DFT results

According to r²SCAN, KRbZnSe2 [No. 46] (remark: doubtful) has a hole mass (harmonic mean over directions) of 1.626 m_e.
According to evGW0@r2SCAN, Ba5SrSSe3Te2 [No. 8] has a calculated band gap of 3.02 eV.
Experiment gives PbSe (Fm-3m) a band gap of 0.27 eV (approximate). According to r2SCANh+SOC, rocksalt PbSe has a calculated band gap of 0.32 eV.
At the GGA-PBEsol level, CaMg3Se4 [No. 221] shows a static dielectric constant of 20.2.